Calculated properties

| crystal | symmetry | case | method | result |
|---|---|---|---|---|
| Ba<sub>2</sub>LaTaO<sub>6</sub> | C2/m | under biaxial strain of +1% in the (001) plane | LAK | computed band gap 4.32 eV |
| Ag2CuSn | Pmn21 | - | SevenNet-0 (machine-learned potential) | volume 17.8 Å³ per atom |